First-principles data

Calculations on Hg3O6W (space group #2) with an optimally tuned hybrid (PBE-based, with a spin-orbit correction) yield a calculated difference between the minimum direct gap and the fundamental gap with the optimally tuned hybrid functional of 0.35 eV. With an optimally tuned hybrid (PBE-based, with a spin-orbit correction), we obtain for cadmium thioindate (space group #227) a calculated difference between the minimum direct gap and the fundamental gap with the optimally tuned hybrid functional of 0.12 eV.